First-principles data

Al2MoO6 (space group P42/mnm) / r²SCAN+U / relative volume change on filling with lithium 11.9 % / mean lithium intercalation potential 2.33 V / E_hull of the Li-filled phase (that phase excluded from the hull) 141 meV per atom / moles of Li atoms taken up per mole of host formula units 2 / mean lithium binding energy at interstitial sites 2.33 eV
Mn3WO6 (space group R-3) / r²SCAN+U / relative volume change on filling with lithium 6.3 % / mean lithium intercalation potential 1.26 V / E_hull of the Li-filled phase (that phase excluded from the hull) 101 meV per atom / moles of Li atoms taken up per mole of host formula units 1.5 / mean lithium binding energy at interstitial sites 1.26 eV
CuV5O12 (space group C2) / r²SCAN+U / relative volume change on filling with lithium -0.3 % / mean lithium intercalation potential 2.73 V / E_hull of the Li-filled phase (that phase excluded from the hull) 57 meV per atom / moles of Li atoms taken up per mole of host formula units 1 / mean lithium binding energy at interstitial sites 2.73 eV
CuV2O6 (space group P-1) / r²SCAN+U / relative volume change on filling with lithium 6.3 % / mean lithium intercalation potential 3.09 V / E_hull of the Li-filled phase (that phase excluded from the hull) 31 meV per atom / moles of Li atoms taken up per mole of host formula units 1 / mean lithium binding energy at interstitial sites 3.09 eV